DFT results

Compound	Space group	System	Functional	Ionisation energy [eV]
KBaSb(110) surface	F-43m, No. 216	14.4 Å thick layer	DFT (PBEsol)	3.05
In₅GaAs₂Sb₄(100) surface	C2, No. 5	6.7 Å thick layer	DFT-LDA	4.85
Na₅HCl₄(100) surface	I4/mmm, No. 139	7.8 Å thick layer	TASK	5.45
Ba₂ThAg₂Se₅(010) surface	C2/m, No. 12	4.3 Å thick layer	r2SCAN meta-GGA	4.99